compound & space group & system & functional & remark & result & measured \\
\hline
HfTiMnNi & P4mm, tetragonal & - & r2SCAN+rVV10 & - & density of states within about 0.2 eV of the Fermi level 0.654 states/eV per atom; mean Fermi velocity 3.485 10⁵ m/s & - \\
NbWRhAl & P4mm & - & OFR2 & - & volume 15.3 Å³ per atom & - \\
InAl4AsSb4 & R3m, rhombohedral & uniaxial strain ∥ [11-20]: +0.75% & HSE03 & - & theoretical band gap 0.35 eV & - \\
Au2CuIn & I4/mmm & - & PET-OMat-S (machine-learned potential) & - & shear modulus (Hill average) 12.51 GPa; Young's modulus (Hill average) 36.11 GPa; elastic constant C11 115.6 GPa; elastic constant C12 99.77 GPa; elastic constant C13 99.41 GPa; elastic constant C33 114.9 GPa & - \\
CaSc2Ni3 & P4/mmm & - & DFT (PBEsol) & - & density of states within about 0.2 eV of the Fermi level 0.666 states/eV per atom; shear modulus (Hill average) 36.13 GPa; Young's modulus (Hill average) 95.06 GPa; elastic constant C11 124.4 GPa; elastic constant C12 71.80 GPa; elastic constant C13 60.22 GPa & - \\
SrTa2Si2C & P4/mmm, tetragonal & in the SrMo2Si2C lattice & LAK & - & density of states within about 0.2 eV of the Fermi level 0.350 states/eV per atom & - \\
La4S2TeSeH4 & C2/m, monoclinic & - & DFT (PBEsol) & - & energy of formation -1.54 eV per atom & - \\
Mg3Zn5Ge4 & P-43m, cubic & - & r2SCAN+D3(BJ)-ATM & doubtful: the cell and its end members may not have kept one structure & energy of mixing from Mg2Ge and Zn2Ge in the Fm-3m structure -13.00 meV/atom & - \\
Hf2V3Pt & R-3m, rhombohedral & uniaxial strain ∥ [0001]: -0.75% & DFT (r2SCAN) & - & density of states within about 0.2 eV of the Fermi level 0.787 states/eV per atom; energy relative to the unstrained cell 0.743 meV/atom; uniaxial stress, positive in tension -1.771 GPa & - \\
Pt5Zn & P4/mmm, tetragonal & - & LAK & - & density of states within about 0.2 eV of the Fermi level 1.203 states/eV per atom & - \\
Ag6AsPS8 & Pm, monoclinic & uniaxial strain ∥ [100]: -1.6% & hybrid DFT (HSE06) & - & longest distance from S to its first shell of neighbours 2.594 Å; mean transverse strain 0.526 % & - \\
CsRbLi2Se2 & P4mm & - & DFT (r2SCAN) & - & mean electron mass 0.30 electron masses & - \\
Ca2ThTe3S & Amm2, orthorhombic & - & DFT (r2SCAN) & - & mean electron mass 0.54 electron masses & - \\
Pt5SiP & P4/mmm & - & r2SCAN+rVV10 & - & theoretical band gap 0.00 eV & - \\
NaLiZnS2 & P3m1, trigonal & - & PET-OMat-S (machine-learned potential) & - & volume 18.7 Å³ per atom & - \\
2H-carborundum & - & shear strain of +6.75% between the [11-20] and [1-100] directions & DFT (PBEsol) & - & static permittivity 10.8 & unstrained SiC (phase not stated): static permittivity = 10 (at high frequency) \\